Simulation summary

cubic Ta2MoFe [Fm-3m, cubic]
functional: DFT-r2SCAN
net magnetization: 0.0 Bohr magnetons per atom

hexagonal KGeP [P63mc, hexagonal]
functional: DFT-r2SCAN
net magnetization: 0.0 Bohr magnetons per atom